crystal & case & functional & remark & distance from Ir to its nearest atom [Å] \\
\hline
an extra Ir atom in amorphous Y2Si2O7 & charge 0, mean over cells' lowest sites & DFT (r2SCAN) & this method missed its lab check; a learned potential made the glass & 2.00 \\